Simulation summary

compound  symmetry  case  method  result  expt.
Nb4Al4Si4C11  P3m1  -  r²SCAN  ρ 4.76 g/cm³; energy relative to competing phases 55 meV atom⁻¹; cohesive energy per atom 6.54 eV atom⁻¹; Fermi-level density of states 0.12 per eV per atom  -
Sc₇BaAs₄S₄  Pmmm, orthorhombic  -  r²SCAN  heat of formation -1.8 eV atom⁻¹  -
InPt  C2/m, monoclinic  -  r²SCAN  magnetization M 0.0 μB per atom  -
ZnSiB₂O₆  R3̄, rhombohedral  -  r²SCAN  self-trapping energy for holes 0.74 eV; hole polaron level above the VBM 2.30 eV  -
Ti₃Zn₂O₈  P1, triclinic  -  HSE06  calculated smallest valence-to-conduction band separation at the same k-point 4.36 eV; ρ 4.50 g/cm³; energy relative to competing phases 27 meV atom⁻¹  ZnTi1.5O4 (alloy, spinel, Fd-3m): density 4.52 g/cm³ (X-ray density)
Cd₂Ca₆As₂S₅  R3̄m, rhombohedral  -  an optimally tuned hybrid with spin-orbit coupling  calculated VBM–CBM gap 1.8 eV  -
YNiAl4  Cmcm  -  r²SCAN  magnetization M 0.0 μB per atom  -
TiV47Ga15BC16  P1  (01-1) surface  r²SCAN  surface energy per unit area 2.5 J/m^2  -
Fe2PdAl2B2  Cmmm  -  r²SCAN  ρ 6.60 g/cm³; energy relative to competing phases 31 meV atom⁻¹; cohesive energy per atom 5.18 eV atom⁻¹; Fermi-level density of states 0.27 per eV per atom  -
ordered Mg₀.₈Zn₀.₂S(310) surface  I4/m, tetragonal  -  r2SCAN+rVV10  ionization potential (IP) 5.7 eV  -
Nb15VMn15Si  R3m  (21-31) surface, no spin  r²SCAN  surface energy per unit area 3.0 J/m^2  -
RhZn₃RbSe₅  R3m, rhombohedral  -  HSE06  heat of formation -0.9 eV atom⁻¹  -
Zr₄YN₄  I4/m, tetragonal  -  r²SCAN  ρ 6.71 g/cm³; energy relative to competing phases 37 meV atom⁻¹; cohesive energy per atom 6.85 eV atom⁻¹; Fermi-level density of states 0.33 per eV per atom  -
fcc RuH(100) surface  -  sites: 1  RPA, on RPBE's structures  RPA adsorption energy of H -0.23 eV  -
Al₂BeZn₅Cu₂Se₄S₆  C2, monoclinic  -  HSE06  magnetization M 0.0 μB per atom  -
Ra3MgAu5  Pmmn  -  r²SCAN  shear modulus 17 GPa; Young's modulus of elasticity 45 GPa  -